First-principles data

Q: What does DFT (PBEsol) give for ordered SiSe₁.₅S₀.₅ in Fmm2?
A: The lowest zone-centre optic mode frequency (negative when imaginary) is -177.2 1/cm.

Q: What does r2SCAN meta-GGA give for CoMn in P4/mmm?
A: The net spin moment is 0.73 Bohr magnetons per atom.

Q: What does DFT (PBEsol) give for MgNbRh₂ in P4/mmm?
A: The mass density is 8.831 g/cm^3, the average nearest-neighbour interatomic distance is 2.703 Å, the lattice constant a is 3.015 Å, the lattice constant c is 6.683 Å and the ⟨dNN⟩ (Nb site, 12-fold coordination) is 2.803 Å.

Task: estimate the r2SCAN meta-GGA result for NiTi in P21/m (+2% uniaxial strain along [100], other dimensions held).
Answer: lowest zone-centre optic mode frequency (negative when imaginary) 152.0 1/cm

Q: What does MACE-MPA-0 (machine-learned potential) give for W3Te5S in Cm (remark: doubtful: it includes the strain energy of another functional's geometry)?
A: The ΔH_mix relative to WS₂ (R3m) and WTe₂ (R3m) is 44.25 meV per atom.

Task: estimate the MACE-MPA-0 (machine-learned potential) result for Y₂NiZn in P4/mmm (at the lattice parameters of Y₂AuZn).
Answer: lowest zone-centre optic mode frequency (negative when imaginary) 61.25 1/cm

Q: What does rev-vdW-DF2 give for Sn₂Sc₂Te₅ in P-3m1?
A: The atomic volume is 31.1 Å3/atom.

Q: What does optB88-vdW give for GeCl₃ in R-3?
A: The lowest zone-centre optic mode frequency (negative when imaginary) is 38.90 1/cm.